First-principles data

bixbyite In₂O₃, Al_In-N_O associate, charge 0, spin 1/2, on the In site with 6 O at a mean 2.18 Å, about C1 symmetry, nucleus: In with 1 N at 2.16 Å and 5 O at 2.16 to 2.24 Å, 2.16 Å from the atom with the most spin / PBEsol on HSE06 geometries / quadrupole coupling eQVzz/h of ¹¹⁵In: -167 MHz / net spin on the atom (in its Voronoi cell): -0.005 electrons